r²SCAN gives an As_{P} center in HfP₂S₆ (space group #43) (on 1 of 8 sublattice sites) a calculated widest gap near the Fermi level of 2.420 eV and a calculated gap between filled and empty levels of 2.420 eV.